First-principles data

Formula	Symmetry	System	Theory	Remark	Result
AgAl4LaMg	#123	-	r2SCAN+rVV10	-	volume 21.0 Å³ per atom
B2Cu2S3Se	#5	(001) biaxial strain, ε = +2%	PBEsol	without LO-TO splitting	highest zone-center phonon frequency 623 cm⁻¹